Computed values

HPO3 in Pbcm, orthorhombic by r²SCAN+D4 => volume 10.2 Å³ per atom
spinel Y2CdTe4 by r²SCAN+rVV10 => volume 35.1 Å³ per atom